Calculated properties

Crystal  Space group  Theory  Result
tetragonal HfNi4Al8  I4/mmm, no. 139  DFT-r2SCAN  net moment 0.00 μB per atom
orthorhombic Hg4SF2  Fmm2, no. 42  r2SCAN+D4  energy of formation -0.81 eV per atom
trigonal ScVMo2C4  P-3m1, no. 164  DFT-r2SCAN  largest atomic moment 0.37 μB; magnetisation 0.04 T; size of the spin polarisation at Fermi level 32 %; lead of parallel spins over the best other order 0.0 meV per magnetic atom
olivine LiCoAsO4  -  r2SCAN+U  net moment 0.00 μB per atom